Calculated properties

Within harmonic transition-state theory on r²SCAN+rVV10//rev-vdW-DF2, the surface reaction CH3C(CH3)OH_ads → CH3C(CH3)O_ads + H_ads on single-crystal Cu(111) (remark: the same calculation in rev-vdW-DF2 missed its lab check on barriers) is found to have a log10 of the forward rate constant in s⁻¹ (200 °C) of 10.3, a log10 of the forward rate constant in s⁻¹ (300 °C) of 11.1, a log10 of the forward rate constant in s⁻¹ (400 °C) of 11.7 and a log10 of the backward rate constant in s⁻¹ (300 °C, per site at unit coverages) of 3.4.